Q: What does r²SCAN on HSE06 geometries give for a nitrogen-for-oxygen substitution complexed with a gallium-for-magnesium substitution in MgO (charge +1, spin 1/2, about C2v symmetry, nucleus: Mg with 5 O at 2.08 to 2.11 Å and 1 N at 2.22 Å, 2.22 Å from the atom with the most spin)?
A: The ²⁵Mg nuclear quadrupole coupling constant is 0.59 MHz and the Voronoi atomic spin population ρ is -0.004 electrons.

Task: estimate the DFT (r2SCAN) result for an aluminum vacancy complexed with a silicon-for-aluminum substitution in AlN (charge +1, C1 symmetry, local vibrational mode: the only one, mainly a stretch of N-Si) (remark: the ground state's spin is unsure; may lie within the host's longitudinal optical band).
Answer: fraction of the mode's kinetic energy on one N atom 1.72 Å from the defect Si atom 0.62 and fraction of the mode's kinetic energy localized on the defect's Si atom 0.17

Task: estimate the B3LYP-D4/C-PCM result for the first transition state in the aqueous cleavage of the In-N bond of In(NH2)2(NH3)-NHIn(NH2)2(NH3) (a cluster model of InN) by F⁻ (3 further explicit waters, etchant at 1 mol/L, a path on which the metal first binds the new group; at this point: In-F forms).
Answer: internuclear distance of the scissile In–N bond to the leaving group 2.277 angstrom, absolute value of the imaginary frequency 82 1/cm, length of the partially formed In-F bond 2.853 angstrom and angle between the forming bond and the leaving-group bond 93 °

Task: estimate the PBEsol on r²SCAN geometries result for Au-for-Zr substitution in amorphous ZrB₂ (mean value over the sites sampled) (remark: not checked against measurements; a learned potential made the glass).
Answer: formation energy of the substitutional atom, bulk Au and Zr references 2.82 eV

Q: What does r²SCAN+rVV10 give for the ligand transfer F* + Al(CH3)2(OCH3) → OCH3* + AlF(CH3)2, which hands OCH3 to a top Li atom (originally bonded to 5 F) on (100) LiF (surface area of 1.18 nm² per cell)?
A: The interatomic O-Li distance in the activated complex (bond made by the reaction) is 2.10 angstrom, the interatomic Al-F distance in the activated complex (bond made by the reaction) is 1.94 angstrom, the r(Al-O) at the TS, bond broken is 2.01 angstrom, the F–Li separation at the saddle point (shortest of 5 bonds broken in the reaction) is 1.95 angstrom, the F–Li separation at the saddle point (longest of 5 bonds broken in the reaction) is 3.52 angstrom and the lower bound for the TS imaginary mode (magnitude) is 59 1/cm.

Q: What does DFT-PBEsol give for layered hexagonal (held flat) Al0.75Sc0.25N with Ca on 8.33% of the cation sites and Ti on 8.33% of the cation sites (stress-free, one quasi-random Al28Sc12Ti4Ca4N48 cell) (remark: not checked against measurements)?
A: The unit-cell dimension a is 3.469 angstrom and the c is 4.313 angstrom.

Task: estimate the rev-vdW-DF2 result for the cyclopentadienyl complex Al(CH3CH(CH2)CH3)2Cp adsorbed on the Al-terminated (10-11) surface of Ni2Al3 (remark: this method missed its lab check; an adsorbate's ring lies on the surface, and has nearly left its metal).
Answer: formation energy E_f with respect to Al(CH₃CH(CH₂)CH₃)2Cp(g) -2.06 eV and reaction energy of formation from solid aluminum, gaseous CH₄ and gaseous H₂ 8.83 eV

Task: estimate the HSE06 on r²SCAN geometries result for the O atom (of those within 4 Å) whose 1s level changes most at an O vacancy (charge +2) in amorphous indium zinc oxide with an atomic In:Zn ratio of 1:5 (remark: such values missed their lab check; a learned potential made the glass; some sites aren't minima in HSE06; some sites include a lasting rearrangement of the glass).
Answer: ¹⁷O C_Q magnitude (mean of 25 sites) 2.63 MHz, smallest absolute ¹⁷O NQCC (C_Q) of 25 oxygen sites 1.40 MHz, upper end of the range of ¹⁷O C_Q magnitudes across 25 sites 6.19 MHz, 1σ spread in the magnitude of C_Q(¹⁷O) across 25 sites 1.14 MHz, average absolute ¹⁷O quadrupole coupling constant C_Q for the 3 sites where O is bonded to 2 In and 2 Zn 3.15 MHz and average absolute ¹⁷O quadrupole coupling constant C_Q for the 11 sites where O is bonded to 1 In and 3 Zn 2.67 MHz

Task: estimate the hybrid DFT (HSE06) result for polar orthorhombic (Pca21) Hf₀.₅Zr₀.₅O₂ with Sc on 3.12% of the cation sites and H on 1.56% of the anion sites (fully relaxed (zero stress), one Zr₁₆Hf₁₅ScO₆₃H SQS realization, single ferroelectric domain, Voigt axes 1 ∥ long lattice vector and 3 ∥ P counted from fluorite) (remark: not checked against measurements).
Answer: e33 -1.26 C m⁻², e31 -1.83 C m⁻², e32 -1.54 C m⁻², e15 -0.31 C m⁻² and e24 0.55 C m⁻²

Q: What does RPBE//rev-vdW-DF2 give for (CH₃)₂NNH₂* → N(CH₃)₂* + NH₂* on Mo(110) precovered with 8.0 Cl atoms/nm² (in-plane cell area 1.12 nm²) (remark: the barrier may be too high, as the path starts above the reactants' lowest state; the layer rearranges into a higher form than its reference, and a lower one may exist)?
A: The apparent activation barrier, referenced to the gas-phase reactant is 2.19 eV and the change in transition-state energy from the clean surface, with both energies relative to the gas is 2.48 eV.

Task: estimate the harmonic transition-state theory on rev-vdW-DF2 result for the reaction Rh(acac)(cod)* + O* → Rh(acac)* + cyclo[CH(O)CH2CH2CHCHCH2CH2CH]* on Rh(111) precovered with 5.1 O per nm² (1.57 nm² cell, acac: acetylacetonate, cod: 1,5-cyclooctadiene) (remark: this method missed its lab check on clean surfaces' barriers; the barrier may be far too high, as the path may not begin at the reactant's lowest pose; the path may rise further; only an estimate, as no saddle converged; may be too fast, as any rise to the separated fragments isn't counted).
Answer: log10 k_fwd (s⁻¹ per site, unit coverages) at 200 °C -18.1, log10 k_fwd (s⁻¹ per site, unit coverages) at 300 °C -12.7 and log10 k_fwd (s⁻¹ per site, unit coverages) at 400 °C -8.9

Q: What does PBEsol on HSE06 geometries give for a magnesium-for-gallium substitution complexed with a magnesium-for-gallium substitution in GaP (charge -1, spin 1/2, about C2v symmetry, nucleus: Ga with 4 P at 2.31 to 2.37 Å, 2.31 Å from the atom with the most spin, mean of 2 alike) (remark: probably depends on the cell's size; the isotropic part lacks core polarization)?
A: The gallium-69 contact hyperfine constant is -24.3 MHz and the b(⁶⁹Ga) (axial hf term, A∥ = a + 2b) is -0.99 MHz.